First-principles data

crystal; case; functional; remark; transition-state energy (relative to the separated reactants) [eV]; activation barrier (from the adsorbed state) [eV]; shift of the transition-state energy by the inhibitor (inhibited less uninhibited surface, each at its best site) [eV]
a-HfO2 (6.7 OH/nm²); "reaction O-H* + HfCl4 → O-HfCl3* + HCl at a full inhibitor layer of 1,2-ethanedithiol (bound by ethanedithiol + OH* → C2H5S2* + H2O; 3.3 per nm²), less one molecule per cell,, 1.19 nm² cell"; optB88-vdW//r2SCAN+rVV10; "not checked against measurements; an unconfirmed saddle; one patch of a glass that a learned potential made"; -0.43; 0.90; 1.07